Si(100)-(2×1):H with H–Si–Si–H dimers, surface Si atom (bonded to H and 2 Si, and to N of the adsorbate; 0.1 Å above the adsorbate-free surface's top heavy atom) beside reacted Sn(NMe2)4 (split into C6H18N3Sn (on Si) and C2H6N (on Si)), adsorbed at an areal density of 0.85/nm²; r²SCAN ΔSCF on r²SCAN+rVV10 geometries (remark: its lab check passed, but had no case like this; other products may be lower); core-level Si 2p3/2 binding energy (from the vacuum level of the adsorbate-free surface, calibrated to one measured line) 104.45 eV; core-level Si 2p3/2 binding-energy shift (relative to the substrate's own line) 0.60 eV; initial-state part of the Si 2p3/2 shift (relative to the substrate's own line) 0.09 eV; final-state (screening) part of the Si 2p3/2 shift (relative to the substrate's own line) 0.51 eV